Compound, Case, Method, Remark, Mean Cl-W ICOHP for added chlorine bonded to 1 W [eV], "ICOBI bond index of the Cl–W bonds, averaged over added Cl with W coordination number 1"
"initially bare WO3(001) (monoclinic phase), 2.8 O/nm² exchanged, 2 Cl in for every O out", 1.08 nm² cell, r2SCAN+rVV10, from a provisional projection, -5.07, 0.86